Sn2Si3Ge3 (Pm) was studied in LAK (remark: doubtful: it includes the strain energy of another functional's geometry), where its energy relative to the composition-weighted average of SnGe3 and SnSi3 in their Pmn21 forms equals 24.08 meV/atom.